| crystal | space group | case | theory | remark | result |
|---|---|---|---|---|---|
| Co5Ni2Al7 | C2/m | neutral Co-on-Ni antisite, 28-atom cell, from the pure elements | WC | doubtful: it includes the strain energy of another functional's geometry | defect formation energy 0.0 eV |
| Ruddlesden-Popper Ba2ZrO4 | I4/mmm | Ta substituting for Ba, 1 in 10 | GGA-PBEsol | doubtful: the moment doesn't fit the electron count, so bands are partly filled on this k-mesh | net spin magnetisation per cell 2.778 μ_B; highest spin magnetic moment among all atomic sites 0.131 μ_B |